- ScFe6Sn6 [P6/mmm]: r2SCAN highest magnetic moment on any atom 2.70 μ_B, magnetization 0.00 T, unsigned degree of spin polarisation at E_F 0.00 %, energy gain of the FM state over the most stable alternative spin configuration -11 meV per magnetic atom
- NaGdZn₆V₁₆O₄₈ [P1]: r2SCANh (remark: the magnetic order is undecided) highest magnetic moment on any atom 6.86 μ_B, magnetization 0.09 T
- Sc₂Ni [Fd3̄m]: r2SCAN volume per atom 18 Å3/atom
- LiHgGaF₆ [P3̄1c]: HSE06 calculated E_g 4.8 eV
- CaFe₆Al₆ [Immm]: r2SCAN formation energy -0.2 eV atom⁻¹
- gallium(III) chloride [Cmce]: optB86b-vdW crystallographic density D_x 2.71 g/cm3, energy above the lowest-energy combination of other phases -203 meV per atom; vs expt.: GaCl3 (phase not stated): density = 2.47 g/cm³ (298 K)
- CsNb₃₀C₁₅O₆ [P3̄1m]: r2SCAN formation energy -1.0 eV atom⁻¹
- WPd₃ [P6₃/mmc]: r2SCAN compression modulus 241 GPa
- NaSr(BF₄)(SO₄) [Pmmn], (010)-oriented surface: r2SCAN surface energy γ 0.2 J/m2
- Mg₂₁Ti₆O₂₆ [Fm3̄m], neutral O vacancy defect (VO): r2SCAN with the RPA's correction oxygen vacancy energy E_vac with the random-phase approximation (RPA) correction 7.10 eV
- Ba2AsF [Pca21]: HSE06+D3 calculated E_g 1.8 eV
- YAg₃ [I4/mmm]: r2SCAN crystallographic density D_x 8.51 g/cm3, energy above the lowest-energy combination of other phases 52 meV per atom, cohesive energy (E_coh) 3.39 eV atom⁻¹, total density of states (TDOS) at E_F 0.51 per eV per atom